Calculated properties

Pb$_3$Cd$_2$Sn$_3$S$_8$ (Cm, No. 8) by PET-OMAD-S (machine-learned potential) => E$_{form}$ -0.51 eV/atom
Rh$_3$PtAl$_4$ (Pmmm, No. 47) by HSE06 => E$_{form}$ -1.28 eV/atom
manganese diboride (R$\bar{3}$m, No. 166) by PET-OMat-S (machine-learned potential) => E$_{form}$ -0.34 eV/atom [measured: MnB2 (P6/mmm): formation enthalpy = -94.2 kJ/mol (298 K)]
BaCu$_6$As$_2$ (P4/mmm, No. 123) by mBEEF (remark: doubtful: it includes the strain energy of another functional's geometry) => E$_{form}$ -0.34 eV/atom
FrKLaAgCl6 (F-43m) by PBEsol => E$_{form}$ -1.83 eV/atom
Fr$_2$NaLiS$_2$ (P$\bar{4}$m2, No. 115) by PET-MAD-S 1.6 (machine-learned potential) => E$_{form}$ -1.25 eV/atom
PdSn (P6/mmm, No. 191) by MACE-MPA-0 (machine-learned potential) => E$_{form}$ -0.44 eV/atom
CaPdSi$_2$Ge (I4mm, No. 107) by r2SCAN => E$_{form}$ -0.50 eV/atom
C24H15PF6O8S8 (P-1) by rVV10 => E$_{form}$ -0.52 eV/atom
GeBi$_2$Sb$_2$S$_7$ (P$\bar{3}$m1, No. 164) by r2SCAN+rVV10 => E$_{form}$ -0.37 eV/atom
Hf6N6TeS2 (P-31m) by mBEEF => E$_{form}$ -1.75 eV/atom
MoPd2Cu (I4/mmm) by vdW-DF-C09 (remark: doubtful: it includes the strain energy of another functional's geometry) => E$_{form}$ 0.04 eV/atom